Formula & Space group & Theory & Result \\
\hline
trigonal BaPtTeS6 & P312 & DFT (r2SCAN) & Debye temperature (elastic) 224.0 K \\
monoclinic Ba2Mo3O8 & C2/m & DFT (r2SCAN) & volume 15.7 Å³ per atom \\
orthorhombic Cu2CdZrTe4 & Aem2 & DFT-PBEsol & heat of formation -0.22 eV/atom \\
cubic Sr2HgSn & Fm-3m & DFT (r2SCAN) & volume 32.6 Å³ per atom \\